Computed values

reaction Mo(N(CH3)2)2* → Mo(CH3NCH2)(N(CH3)2)* + H* on Si-terminated tetragonal MoSi2(112) by harmonic transition-state theory on RPBE//rev-vdW-DF2 (remark: the barrier may be too low, as DFT didn't follow the whole path) -> 200 °C forward rate constant, log10(k/s⁻¹) 5.5, 300 °C forward rate constant, log10(k/s⁻¹) 6.7, 400 °C forward rate constant, log10(k/s⁻¹) 7.6, common logarithm of the rate constant of the back reaction in s⁻¹ per site, at 300 °C and unit coverages 7.4
adatom on Pt(111), reaction Pt* + 2 HCl(g) + 2 NH3(g) → PtCl2(NH3)2(g) + H2(g) at the added Pt atom (originally bonded to 3 Pt), surface area of 1.67 nm² per cell by r2SCAN+rVV10 (remark: not checked against measurements; r2SCAN+rVV10's magnetism here may be an artefact) -> total reaction energy per atom removed -1.84 eV
the gas-phase dissociative ionization e⁻ + BH3(PMe3) → BH3 + PMe3⁺ + 2 e⁻ by B2GP-PLYP-D3(BJ)//ωB97X-D3(BJ) (remark: not checked against measurements) -> 0 K thermochemical threshold energy 9.28 eV
AsGa, Ga-site Co (Co_Ga), charge state -1, 3 unpaired electrons by PBEsol (remark: its small supercell probably lowers the symmetry) -> shortest Co–As interatomic distance 2.32 Å, radial force constant of the shortest Co–As pair 6.5 eV/Å², distance from Co to each of its 2nd to 4th closest As neighbours 2.32 Å, Co–As stretching force constant for the 2nd to 4th nearest As atoms 6.1 eV/Å²
Ni-terminated δ-Ni2Si(100) with W substituted for one Si atom 0.6 Å below the surface, indices refer to a cell with b < a < c by RPBE on rescaled rev-vdW-DF2 geometries (remark: the same calculation in rev-vdW-DF2 missed its lab check on pure metals; the clean slab may be magnetic) -> substitutional energy of W at the Si site (μ_W and μ_Si from the pure solids) 2.58 eV
gaseous styrene by ωB97M-V//ωB97X-D3(BJ) -> proportion of C 2p character in the vertically ionised molecular orbital 99 %, r_rms (ionized orbital, vertical ionization) 2.3 Å
NEt3 adsorbed on amorphous SiO2 with 4.1 OH per nm², molecular adsorbate, areal density 0.69 nm⁻² by rev-vdW-DF2//r2SCAN+rVV10 (remark: the same calculation in r2SCAN+rVV10 missed its lab check; one small patch, and a learned potential made the glass; the surface is metastable, as it has a lower form; at best metastable, as a reacted form is lower in r2SCAN+rVV10) -> adsorption energy, negative when adsorption is favourable -0.97 eV
reaction of adsorbed cyclo[CH(O)CH2CH2CHCHCH2CH2CH] with adsorbed O to adsorbed cyclo[CCH2CH2CH(O)CHCH2CH2CH] and OH on Ru(0001) by r2SCAN+rVV10//rev-vdW-DF2 (remark: not checked against measurements) -> surface reaction energy ΔE, each adsorbate in its own cell 0.31 eV
glassy Al2SiO5, one Ar atom, bottleneck of one cell, ring = 4 Al + 2 Si + 6 O, d(bottleneck center–nearest atom) = 1.96 Å in the unperturbed host, guest–host d_min = 2.55 Å for Ar···O by r2SCAN+rVV10 (remark: not checked against measurements; a learned potential made the glass; bonds of the glass change) -> permeation energy barrier ΔE_perm (top of the easiest pathway through the glass, with the free gas as zero) 2.71 eV, diffusion activation energy ED (maximum along the most favourable pathway through the glass, measured from the most stable site) 2.44 eV, change in the permeation barrier due to zero-point motion 0.03 eV
clean (100)-oriented TiN surface, reaction Ru(tmm)(CO)3 → C7H5O3Ru* + H* (by C-H scission, with the H going to the surface's N; Ru(tmm)(CO)3 = tricarbonyl(trimethylenemethane)ruthenium), A = 1.16 nm² per cell by r2SCAN+rVV10 (remark: not checked against measurements) -> reaction energy from the separated reactants to the adsorbed products 0.11 eV
gas-phase dissociation Li(dmae)⁺ → Li⁺ + dmae, dmae: 2-dimethylaminoethoxo by ωB97M-V//ωB97X-D3(BJ) (remark: not checked against measurements) -> 0 K dissociation energy 2.34 eV
amorphous InGaZnO4, O atom (bonded to 2 In and 2 Zn; 3.95 Å from the defect) at interstitial H (charge -1; as a hydroxyl; nearest metals Zn at 2.3 Å, Ga at 2.3 Å, In at 2.6 Å, Ga at 2.7 Å and Ga at 3.2 Å) by HSE06 on r2SCAN geometries (remark: such values missed their lab check; a learned potential made the glass; it may ionize in a larger cell; metals trap two of the electrons, and in HSE06 such forms are almost never as stable as charge +1; includes a lasting rearrangement of the glass; the sign means little, as η is near 1) -> ¹⁷O quadrupole coupling C_Q (eQV_zz/h) 2.05 MHz